Calculated properties

[rev-vdW-DF2] elementary step (CH3)3CNH2* → CH3C(CH2)(CH3)NH2* + H* on the Rh(111) surface precovered by 2.5 Me-amd nm⁻², 1.57 nm² cell, Me-amd: N,N'-dimethylacetamidinate (remark: this method missed its lab check on clean surfaces' barriers; the clean surface's cell may differ in width): energy of the transition state less that on the clean surface, both relative to the gas = 0.45 eV